The Cl–vacancy complex in tungsten in Pm-3n (lowest-energy W site) was studied in r²SCAN (remark: not checked against measurements), where its log10 of the vacancies per host atom needed to trap half of the Cl (100 °C) equals -76.1, its log10 of the vacancies per host atom needed to trap half of the Cl (400 °C) equals -42.5 and its log10 of the vacancies per host atom needed to trap half of the Cl (800 °C) equals -27.0.